Relaxed structures from a DFT study of Be on Ga's site next to Ga on As's site in GaAs (F-43m)

They can include metastable forms, forms that only their symmetry keeps from distorting, and reference structures, such as a clean host or a free molecule. Many lattices were held, and may come from another functional. Learned potentials proposed many of the starting structures, and made any amorphous part.

A supercell with the defect (107 As, 1 Be and 108 Ga atoms, charge +1), relaxed in r2SCAN:
216
Lattice="0 0 -17.0037 17.0042 0 0 0 -17.0043 0" pbc="T T T"
Ga 2.81 -14.163 -16.984
Ga 5.665 -11.336 -17.001
Ga 8.509 -8.509 -16.998
Ga 5.692 -5.692 -16.989
Ga 11.336 -5.665 -17.001
Ga 14.163 -2.809 -16.983
Be 16.745 -16.745 -16.725
Ga 3.09 -3.09 -16.746
As 1.357 -15.658 -15.675
As 15.658 -1.357 -15.674
As 7.092 -15.581 -15.58
As 12.762 -15.595 -15.591
As 4.244 -12.751 -15.581
As 9.923 -12.754 -15.585
As 15.595 -12.762 -15.591
As 1.416 -9.921 -15.585
As 7.084 -9.919 -15.584
As 12.754 -9.923 -15.585
As 4.249 -7.088 -15.588
As 9.919 -7.083 -15.584
As 15.581 -7.092 -15.579
As 1.36 -4.263 -15.571
As 7.088 -4.249 -15.588
As 12.751 -4.244 -15.581
As 4.262 -1.359 -15.572
As 9.921 -1.416 -15.585
Ga 2.772 -16.972 -14.167
Ga 8.509 -17.002 -14.17
Ga 0.012 -14.183 -14.184
Ga 5.664 -14.166 -14.169
Ga 11.342 -14.169 -14.171
Ga 2.836 -11.332 -14.164
Ga 8.504 -11.336 -14.168
Ga 14.169 -11.342 -14.171
Ga 5.673 -8.505 -14.162
Ga 11.336 -8.504 -14.168
Ga 17.002 -8.509 -14.17
Ga 2.844 -5.688 -14.152
Ga 8.505 -5.673 -14.162
Ga 14.166 -5.664 -14.169
Ga 5.687 -2.844 -14.152
Ga 11.332 -2.836 -14.164
Ga 16.973 -2.772 -14.167
Ga 14.183 -0.012 -14.184
As 4.241 -15.588 -12.763
As 9.923 -15.587 -12.754
As 15.591 -15.591 -12.762
As 1.42 -12.758 -12.758
As 7.085 -12.753 -12.753
As 12.755 -12.755 -12.753
As 9.919 -9.919 -12.752
As 15.587 -9.923 -12.754
As 1.41 -7.087 -12.75
As 12.753 -7.085 -12.753
As 4.248 -4.248 -12.752
As 15.588 -4.241 -12.763
As 7.087 -1.41 -12.75
As 12.758 -1.42 -12.757
As 4.251 -9.916 -12.749
As 7.084 -7.084 -12.749
As 9.916 -4.251 -12.749
As 1.414 -1.414 -12.742
Ga 5.658 -17.002 -11.338
Ga 11.341 -16.999 -11.336
Ga 16.999 -16.998 -11.328
Ga 2.834 -14.17 -11.334
Ga 8.504 -14.168 -11.336
Ga 14.172 -14.172 -11.339
Ga 5.67 -11.335 -11.334
Ga 11.336 -11.336 -11.335
Ga 17 -11.341 -11.336
Ga 2.837 -8.499 -11.331
Ga 8.503 -8.503 -11.333
Ga 14.168 -8.504 -11.336
Ga 5.67 -5.67 -11.33
Ga 11.335 -5.67 -11.334
Ga 17.002 -5.658 -11.338
Ga 2.833 -2.833 -11.328
Ga 8.499 -2.837 -11.331
Ga 14.17 -2.834 -11.334
As 1.417 -15.586 -9.917
As 7.083 -15.587 -9.924
As 12.757 -15.587 -9.919
As 4.251 -12.752 -9.92
As 9.92 -12.753 -9.919
As 15.587 -12.757 -9.919
As 1.416 -9.917 -9.922
As 7.085 -9.918 -9.918
As 12.753 -9.92 -9.919
As 4.248 -7.078 -9.913
As 9.918 -7.085 -9.918
As 15.587 -7.083 -9.924
As 12.753 -4.251 -9.92
As 1.416 -4.249 -9.917
As 7.078 -4.248 -9.913
As 4.249 -1.415 -9.917
As 9.917 -1.416 -9.922
As 15.586 -1.417 -9.917
Ga 2.832 -17.002 -8.5
Ga 8.502 -16.999 -8.502
Ga 0.001 -14.172 -8.498
Ga 5.671 -14.168 -8.504
Ga 11.339 -14.169 -8.503
Ga 2.834 -11.332 -8.506
Ga 8.503 -11.334 -8.502
Ga 14.169 -11.338 -8.503
Ga 5.668 -8.499 -8.502
Ga 11.335 -8.503 -8.502
Ga 16.999 -8.501 -8.501
Ga 2.83 -5.66 -8.492
Ga 8.499 -5.668 -8.502
Ga 14.168 -5.671 -8.503
Ga -0.002 -2.832 -8.5
Ga 5.66 -2.83 -8.492
Ga 11.333 -2.834 -8.505
Ga 14.172 -0.001 -8.498
As 4.253 -15.586 -7.088
As 9.923 -15.587 -7.085
As 15.589 -15.589 -7.078
As 7.086 -12.752 -7.086
As 12.755 -12.754 -7.085
As 1.416 -12.746 -7.09
As 4.25 -9.916 -7.087
As 9.918 -9.918 -7.084
As 15.587 -9.923 -7.085
As 1.414 -7.08 -7.08
As 7.081 -7.081 -7.084
As 12.752 -7.086 -7.086
As 9.916 -4.25 -7.087
As 15.586 -4.252 -7.087
As 4.235 -4.235 -7.064
As 1.415 -1.415 -7.083
As 7.08 -1.414 -7.08
As 12.747 -1.416 -7.089
Ga 5.664 -16.992 -5.66
Ga 2.846 -14.152 -5.684
Ga 8.508 -14.167 -5.672
Ga 14.171 -14.17 -5.664
Ga -0.001 -11.341 -5.663
Ga 5.669 -11.33 -5.672
Ga 11.337 -11.337 -5.669
Ga 2.831 -8.504 -5.669
Ga 8.5 -8.499 -5.669
Ga 14.167 -8.508 -5.672
Ga 5.662 -5.662 -5.67
Ga 11.331 -5.668 -5.672
Ga 16.993 -5.664 -5.66
Ga 8.504 -2.831 -5.669
Ga 14.154 -2.844 -5.682
Ga 0.006 -0.003 -5.661
Ga 11.342 0.001 -5.663
Ga 2.813 -2.813 -5.638
As 1.427 -15.568 -4.261
As 7.09 -15.581 -4.252
As 9.922 -12.752 -4.251
As 4.255 -12.744 -4.253
As 1.416 -9.92 -4.252
As 7.085 -9.916 -4.252
As 12.752 -9.922 -4.251
As 4.248 -7.082 -4.252
As 9.916 -7.085 -4.252
As 15.581 -7.09 -4.252
As 12.744 -4.254 -4.253
As 7.082 -4.248 -4.252
As 9.92 -1.416 -4.252
As 15.572 -1.425 -4.258
As 12.762 -15.589 -4.243
As 15.589 -12.762 -4.243
As 1.382 -4.223 -4.216
As 4.222 -1.381 -4.217
Ga 2.795 -5.686 -2.853
Ga 5.685 -2.794 -2.854
Ga 8.511 -16.995 -2.839
Ga 2.905 -16.866 -2.76
Ga 0.003 -14.181 -2.819
Ga 11.34 -14.172 -2.837
Ga 5.717 -14.117 -2.845
Ga 2.834 -11.334 -2.834
Ga 8.515 -11.324 -2.837
Ga 14.172 -11.34 -2.837
Ga 5.664 -8.504 -2.835
Ga 11.324 -8.515 -2.837
Ga 16.996 -8.511 -2.839
Ga 8.504 -5.664 -2.835
Ga 14.117 -5.717 -2.845
Ga 16.869 -2.907 -2.757
Ga 11.334 -2.834 -2.834
Ga 14.182 -0.002 -2.819
Ga 1.144 -1.142 -1.682
As 4.268 -4.268 -1.466
As 15.698 -15.697 -1.38
As 9.921 -15.585 -1.417
As 4.324 -15.49 -1.389
As 12.774 -12.774 -1.42
As 1.418 -12.75 -1.418
As 7.111 -12.724 -1.41
As 4.251 -9.919 -1.417
As 9.926 -9.926 -1.413
As 15.585 -9.921 -1.417
As 1.413 -7.098 -1.417
As 7.091 -7.091 -1.422
As 12.725 -7.111 -1.41
As 9.919 -4.251 -1.417
As 15.49 -4.324 -1.389
As 7.098 -1.413 -1.418
As 12.75 -1.418 -1.418
Ga 5.702 -16.978 -0.024
Ga 8.509 -14.167 -0.001
Ga 14.201 -14.201 -0.005
Ga 11.351 -11.351 0.002
Ga 0.001 -11.336 -0.003
Ga 2.833 -8.511 0.001
Ga 14.167 -8.509 0
Ga 16.978 -5.702 -0.024
Ga 8.512 -2.833 0.001
Ga 11.337 -0.001 -0.003
